Calculations on antifluorite Rb2O(110) (4.7 Å thick layer) with DFT (LDA) yield an ionization potential (IP) of 1.8 eV.
Calculations on a (10-10) film of Hf2ZnC (about 8 Å thick (on the ordered crystal's own axes), with Pb for the outermost Zn) with DFT-PBEsol yield an electron work function of 4.0 eV.
Calculations on tantalum niobium nitride (TaNb7N5) [#38] with HSEsol yield a near-Fermi-level density of states (DOS, window half-width ≈ 0.4 eV) of 0.419 states/eV per atom.
With DFT-r2SCAN, we obtain for the (110) facet of TiNb2V intermetallic [#216] (9.0 Å thick layer) a specific surface energy of 1.8 J/m^2.
Calculations on V substituting for Ti in TiWCo4 [P-6m2] (1 in 6) with r2SCAN+rVV10 (remark: doubtful: it includes the strain energy of another functional's geometry) yield a substitution energy of 0.5 eV.
With HSE03, we obtain for CaPt7Sb2P2 [#139] (remark: doubtful: the average over energy may be far from the value at the Fermi level itself, and can even change the other way) a near-Fermi-level density of states (DOS, window half-width ≈ 0.4 eV) of 0.315 states/eV per atom.
With optPBE-vdW, we obtain for Cl-site S (S(Cl)) (site 3 of 3) in a sheet of VNICl3 (8.33% S doping) (remark: doubtful) an ionization potential (IP) of 6.7 eV.
With r2SCAN+SOC, we obtain for Ag8Cu4Al15In intermetallic [#160] a near-Fermi-level density of states (DOS, window half-width ≈ 0.4 eV) of 0.319 states/eV per atom.